Computed values

Ti2Pd2Au2InAl [No. 115] / GGA-PBEsol / lowest optical phonon at the zone centre (negative if imaginary): 36.59 cm⁻¹
Hf4CuGaC2 [No. 187] / optB86b-vdW / density of states within about 0.2 eV of the Fermi level: 0.495 states/eV per atom
CrB-type tantalum monoboride, under uniaxial strain of -0.75% in the [001] direction / rSCAN / density of states within about 0.2 eV of the Fermi level: 0.206 states/eV per atom / mean Fermi velocity: 6.696 10⁵ m/s
Fe3Ag3O4 [No. 166] / GGA-PBEsol (remark: not the ground state) / magnetic moment: 1.09 μB per atom
GeSi3 [No. 148], ε_biax = +0.5% in the (0001) plane / PET-OMAD-S (machine-learned potential) / volume: 18.7 Å³ per atom
Nb3W3AlSn [R3] / optB86b-vdW / density of states within about 0.2 eV of the Fermi level: 0.547 states/eV per atom
V2AuCu [No. 123] / HSE06 / calculated band gap: 0.00 eV
SrMgAuSi2 [No. 119] / PET-OMat-S (machine-learned potential) / elastic constant C44: 52.37 GPa / Poisson's ratio (Hill average): 0.222 / longitudinal speed of sound in a polycrystal: 4.675 km/s / transverse speed of sound in a polycrystal: 2.794 km/s / elastic Debye temperature: 335.0 K
B2NP [P-4m2], +0.8% biaxial strain in the (001) plane / rev-vdW-DF2 / electron effective mass: 0.29 electron masses
Ge3Pb6C [R3m] / rev-vdW-DF2 (remark: doubtful: it includes the strain energy of another functional's geometry) / formation energy: 0.62 eV per atom
Au3SbSeTe3 [No. 160] / r²SCAN / volume: 27.1 Å³ per atom
RbKTl2Br3Cl [No. 6] / r²SCAN / highest zone-centre vibration of the computed cell: 123.4 cm⁻¹ / energy of mixing from RbKTl2Cl4 and RbKTl2Br4 in the P2/m structure: 3.955 meV/atom